Crystal, Case, Functional, N(E) within ~0.2 eV of E_F [states/eV per atom], ⟨v_F⟩ [10⁵ m/s], Strain-induced change in total energy [meV/atom], "Uniaxial stress (+ tensile, − compressive) [GPa]"
B11 TiAg, +1.5% uniaxial deformation along [100], DFT-LDA, 0.414, 4.443, 1.284, 1.795